Simulation summary

Na2MgZnAs2 (space group P-4m2), -2% biaxial strain in the (001) plane; DFT (PBEsol); cell parameter a 4.138 Å; lattice constant c 7.188 Å; volumetric mass density 3.853 g cm⁻³; mean NN distance 2.745 Å; minimum distance from Zn to its nearest neighbors 2.609 Å; maximum distance from Zn to its first-shell neighbors 2.609 Å
AlIn2GaO6 (space group P-6m2); DFT (PBE); calculated E_g^dir 1.945 eV